formula  symmetry  case  method  result
CrSSe  P3m1, #156  +1% biaxial strain in the (0001) plane, other dimensions held  rev-vdW-DF2  average nearest-neighbor distance 2.403 angstrom; distance from chromium to the closest atom in its first coordination shell 2.327 angstrom; maximum first-shell Cr–neighbour separation r_max 2.512 angstrom
NbSe8W3  Pmm2, #25  -3% biaxial strain in the (010) plane, other dimensions held  PBE+D3(BJ)  average nearest-neighbor distance 2.525 angstrom; distance from selenium to the closest atom in its first coordination shell 2.520 angstrom; maximum first-shell Se–neighbour separation r_max 2.556 angstrom
ordered PtGe0.25Si0.75  Pm, #6  +2% uniaxial strain along [100], other dimensions held  GGA-PBEsol  average nearest-neighbor distance 2.439 angstrom; distance from germanium to the closest atom in its first coordination shell 2.517 angstrom; maximum first-shell Ge–neighbour separation r_max 2.948 angstrom
Zn2SeTe  P2  +2.4% biaxial strain in the (100) plane, other dimensions held  GGA-PBEsol  average nearest-neighbor distance 2.556 angstrom; distance from tellurium to the closest atom in its first coordination shell 2.652 angstrom; maximum first-shell Te–neighbour separation r_max 2.715 angstrom
CoIrRu  P3m1, #156  +2% uniaxial strain along [11-20], other dimensions held  GGA-PBEsol  average nearest-neighbor distance 2.556 angstrom; distance from ruthenium to the closest atom in its first coordination shell 2.539 angstrom; maximum first-shell Ru–neighbour separation r_max 2.695 angstrom
ordered Ga0.5Al0.5As0.5Sb0.5  R3m, #160  +2% uniaxial strain along [0001], other dimensions held  GGA-PBEsol  average nearest-neighbor distance 2.527 angstrom; distance from antimony to the closest atom in its first coordination shell 2.606 angstrom; maximum first-shell Sb–neighbour separation r_max 2.707 angstrom
ordered Na0.6Li0.4F  R-3m, #166  +4.5% uniaxial strain along [0001], other dimensions held  GGA-PBEsol  average nearest-neighbor distance 2.201 angstrom; distance from lithium to the closest atom in its first coordination shell 2.136 angstrom; maximum first-shell Li–neighbour separation r_max 2.136 angstrom
OPb2S  R-3m, #166  on the lattice of Ba2OS  GGA-PBEsol  average nearest-neighbor distance 2.887 angstrom; mean bond length between the Pb site and its 6 nearest neighbours 2.954 angstrom
ordered LiTa0.5Nb0.5O3  R3, #146  +3.38% shear strain between [11-20] and [0001]  GGA-PBEsol  average nearest-neighbor distance 1.922 angstrom; distance from niobium to the closest atom in its first coordination shell 1.880 angstrom; maximum first-shell Nb–neighbour separation r_max 2.137 angstrom
Si3N4  P31c  on the lattice of Ge3N4  r2SCAN meta-GGA  average nearest-neighbor distance 1.822 angstrom; mean bond length between the Si site and its 4 nearest neighbours 1.833 angstrom
PbGe2SiS5  Cm  on the lattice of PbGe2SiSe5  GGA-PBE  average nearest-neighbor distance 2.358 angstrom; mean first-shell distance at the S site 2.355 angstrom
Ge2N4Si  Cc, #9  -1.5% biaxial strain in the (001) plane, other dimensions held  GGA-PBEsol  average nearest-neighbor distance 1.775 angstrom; distance from silicon to the closest atom in its first coordination shell 1.733 angstrom; maximum first-shell Si–neighbour separation r_max 1.765 angstrom
PbSe2Te2Ti  -  2D sheet  r2SCAN meta-GGA  average nearest-neighbor distance 2.676 angstrom; z_max − z_min of the atomic positions 3.466 angstrom; cell parameter a 3.650 angstrom; lattice constant b 7.254 angstrom; mean bond length between the Pb site and its 6 nearest neighbours 3.026 angstrom
Ca2Ni3O8Zr2  I4/mmm, #139  on the lattice of Sr2Zr2Ni3O8  GGA-PBEsol  average nearest-neighbor distance 2.016 angstrom; mean bond length between the Ca site and its 4 nearest neighbours 2.174 angstrom
Mo2Ta2S7Se  P3m1  on the lattice of Mo2V2S7Se  PBE+D3(BJ)  average nearest-neighbor distance 2.425 angstrom; mean bond length between the Ta site and its 6 nearest neighbours 2.463 angstrom
ordered In0.5Ga0.5As0.5Sb0.5  R3m, #160  +1.5% biaxial strain in the (0001) plane, other dimensions held  GGA-PBE  average nearest-neighbor distance 2.611 angstrom; distance from indium to the closest atom in its first coordination shell 2.717 angstrom; maximum first-shell In–neighbour separation r_max 2.887 angstrom